Simulation summary

Pt2NiAgAl6 (P3m1), (11-20) surface, 4.2 Å film; SOGGA (remark: doubtful: it includes the strain energy of another functional's geometry); surface energy 1.61 J/m2
cubic Hf-Ir-Zn compound HfIr2Zn (Fm-3m); r2SCAN; energy of formation -0.80 eV/atom
IrNi2 (I4/mmm), (001) surface, 20.6 Å film; PBEsol; density of states within about 0.2 eV of the Fermi level 1.764 states/eV per atom
CuAu-type IrNb; vdW-DF-C09; density of states within about 0.4 eV of the Fermi level 0.857 states/eV per atom
orthorhombic Au-Cu-Zn compound AuCu2Zn(110) (Pmm2), 6.5 Å thick film; HSE06; computed band gap 0.00 eV
Ti-Pd compound TiPd, (100) surface slab, ~11 Å thick, outermost Pd replaced by Ni; HSE06; density of states within about 0.2 eV of the Fermi level 0.757 states/eV per atom
Ba3AlInO6 (Cmcm); LDA (remark: doubtful: it includes the strain energy of another functional's geometry); energy of formation -2.94 eV/atom
monoclinic Au-Ag-In compound Au2Ag8In (C2/m); SevenNet-0 (machine-learned potential); energy of formation -0.04 eV/atom
ZnO (Pm-3n), F substituting for O, 1 in 12; r2SCAN; lattice constant a 5.631 Å; mean distance from the doped site to its 4 nearest neighbours 2.178 Å; change in volume per atom 2.009 %
orthorhombic Hf-Cr-Al compound HfCrAl4 (Pmma); r2SCAN; lattice constant a 7.607 Å; lattice constant b 3.964 Å; lattice constant c 6.579 Å; density 5.665 g/cm³; mean distance to the nearest neighbour 2.522 Å; shortest distance between two atoms 2.370 Å
tetragonal BaCaOSb2Sr2 (I4mm); HSE06; density 4.646 g/cm³; mean distance to the nearest neighbour 2.821 Å; lattice constant a 4.968 Å; lattice constant c 17.73 Å; mean distance from Sr to its nearest neighbour 2.515 Å; mean distance from Ca to its nearest neighbour 2.303 Å
Cs2GeSe4 (C2/m), Ba substituting for Cs (site 2 of 2), 1 in 12; r2SCAN+rVV10+SOC (remark: doubtful: it includes the strain energy of another functional's geometry); substitution energy -0.64 eV
monoclinic bismuth aluminum telluride BiAlTe3 (P2_1/m); r2SCAN+D3(BJ)-ATM; volume 37.0 Å³/atom
Ca2PbI6 (P-31m), neutral I vacancy, 27-atom cell; DD-r2SCANH (remark: doubtful); computed widest gap near the Fermi level 2.325 eV
hexagonal scandium titanium boride Sc2TiB6 (P6/mmm); MACE-MPA-0 (machine-learned potential) (remark: without LO-TO splitting); top optical phonon 825 cm-1
La4Ag3Cu (P4/mmm), (110) surface, 5.2 Å film; PBEsol; density of states within about 0.2 eV of the Fermi level 1.549 states/eV per atom